Compound & Symmetry & System & Functional & Remark & Result \\
\hline
SrBa2S3 & P-3m1 & - & r2SCAN & - & mh* (harmonic average over directions) 0.608 m_0; G_Hill 28.26 GPa; Young's modulus (Voigt–Reuss–Hill average) 70.61 GPa; elastic stiffness c11 81.54 GPa; elastic stiffness c12 25.54 GPa \\
Sb2SeS2 & - & 2D form & PBEsol+D3(BJ) & - & mh* (harmonic average over directions) 0.708 m_0 \\
fcc Ar & Fm-3m & at 2 GPa & rVV10 & doubtful & mh* (harmonic average over directions) 1.672 m_0 \\
Ga5In2P7 & R3m & +4.5% uniaxial strain along [0001] & r2SCAN & - & mh* (harmonic average over directions) 0.296 m_0; E_strained − E_unstrained 20.27 meV per atom; uniaxial normal stress (compression negative) 6.626 GPa \\
Na4K2I5Cl & C2/m & +3.6% shear strain between [010] and [001] & WC & - & mh* (harmonic average over directions) 0.974 m_0 \\
carbon dioxide-III & Cmce & at 2 GPa & PBEsol+D3(BJ) & - & mh* (harmonic average over directions) 2.563 m_0 \\
C6H4F8N2O6 & P-1 & +0.8% biaxial strain in the (100) plane & r2SCAN+rVV10 & doubtful & mh* (harmonic average over directions) 5.227 m_0 \\
CdPbS2 & I-42d & - & PBEsol & - & mh* (harmonic average over directions) 1.594 m_0 \\